Computed values

| Compound | System | Theory | Remark | Intrinsic activation energy of the surface step, from the adsorbed reactant [eV] |
|---|---|---|---|---|
| CCCHCO* dissociation to CCHCC* + O* at the (100) surface of iridium | - | rev-vdW-DF2 | this method missed its lab check | 1.19 |
| the reaction (CH3)3CNH2* → CH3C(CH2)(CH3)NH2* + H* on Mo(110) precovered with 5.3 Br per nm² | 1.12 nm² cell | RPBE//rev-vdW-DF2 | the layer rearranges into a higher form than its reference, and a lower one may exist; the reactant is unbound in this method, so this means little | 1.27 |
| reaction Ru(CH2CHCHCH2)(PhEt)* → Ru(PhEt)* + CH2CHCHCH2* on Ru(10-15) precovered with 11.8 H per nm² | 1.69 nm² cell, PhEt: ethylbenzene | RPBE//rev-vdW-DF2 | an adsorbate's ring lies on the surface, and has nearly left its metal | 0.33 |